Task: estimate the ωB97M-V/SMD//B3LYP-D4 with no outer waters result for the aqueous conversion of [Sr(C2HO4)(H2O)6]⁺ (dodecahedral, singlet, ligand bound by 2 carboxyl O, protonated at carboxyl O) to [Sr(C2HO4)(H2O)7]⁺ (dodecahedral, singlet, ligand bound by 1 carboxyl O, protonated at carboxyl O) (balanced by liquid water; ligand, in any protonation state: oxalate) (remark: not checked against measurements).
Answer: standard Gibbs energy change at 25 °C 18.4 kJ/mol

Task: estimate the TASK on r2SCAN geometries result for heavily doped ZnSe (F-43m) with 3.12% substitution of Se by Cl ([Cl] = 6.9×10²⁰ cm⁻³) (periodic dopants in charge state q = 0, undoped lattice parameters from r2SCAN, w/o SOC) (remark: the same calculation in HSE06 missed its lab check).
Answer: theoretical change in the band gap (undoped host with as many electrons in jellium) -0.043 eV

Q: What does r2SCAN+rVV10 give for the etch step (*O)2SiF2 + Cl2(g) → (*O)SiClF2 + *OCl (Cl2 breaking the Si-O back bond; once the site has reacted with 1 HF) on α-cristobalite SiO2(101) surface with a coverage of 4.9 F/nm² (in-plane cell area of 1.63 nm²) (remark: not checked against measurements)?
A: The adsorption energy before reaction (negative if bound) is -0.28 eV, the reaction energy (from the separated reactants to the product) is 0.99 eV and the reaction energy (from the separated reactants to the product, at the best site found) is 0.94 eV.

Q: What does PBE0-D3(BJ) on r2SCAN+rVV10 geometries give for the reaction Si-O + NH3 → Si-NH2 + H-O of one molecule with one Si-O bond in Zn2SiO4 glass (at a representative 1.64 Å Si–O bond, with the attacked Si coordinated by 4 O, and the leaving O by 1 Si and 2 Zn at 121° and 125° to that bond) (remark: barely checked against measurements; a learned potential made the glass; other bonds change too; probably about 0.2 eV too low, to judge by coupled cluster on molecules; the search is unsure in glasses with a metal; the highest of 2 saddles; a higher saddle may lie on the way)?
A: The transition-state energy (relative to the free gas and the empty glass) is 2.13 eV.

Task: estimate the DD-PBE0 on HSE06 geometries result for the (Cl_{O}–Ge_{Al}) defect complex in alpha-alumina in R-3c, no. 167 (charge state +1, total spin 1/2, approximate point group C1) (remark: this charge is never the stable one).
Answer: net spin on all the Al atoms 0.02 electrons, net spin on all the Cl atoms 0.07 electrons, net spin on all the Ge atoms 0.39 electrons and net spin on all the O atoms 0.53 electrons

Q: What does RPBE on r2SCAN geometries give for Y in solid solution in TaN (tantalum nitride) in P-6m2, no. 187 (element-rich limits at μi = μi(pure element) or where a vacancy formation energy reaches zero, other compounds neglected) (remark: the same calculation in r2SCAN missed its lab check)?
A: The equilibrium activation energy of diffusion by Ta vacancies, from its most stable site (Ta-rich) is 5.86 eV and the equilibrium activation energy of diffusion by Ta vacancies, from its most stable site (N-rich) is 3.98 eV.

Task: estimate the r2SCAN result for heavily doped GaAs (F-43m) with 1.56% substitution of Ga by Al ([Al] = 3.4×10²⁰ cm⁻³) (periodically doped with neutral impurities, r2SCAN cell parameters from before doping).
Answer: mean linear lattice strain if the cell were freed 0.002 % and linear lattice strain per dopant density 0.06 Å³

Task: estimate the r2SCAN+rVV10//rev-vdW-DF2 result for the reaction RuF5* → RuF4* + F* on Ru(0001) precovered with 13.8 Al per nm² (1.02 nm² cell) (remark: the same calculation in rev-vdW-DF2 missed its lab check on clean surfaces' barriers; further bonds break past the saddle).
Answer: energy of the transition state relative to the gas-phase reactant -7.20 eV and energy of the transition state less that on the clean surface, both relative to the gas -2.69 eV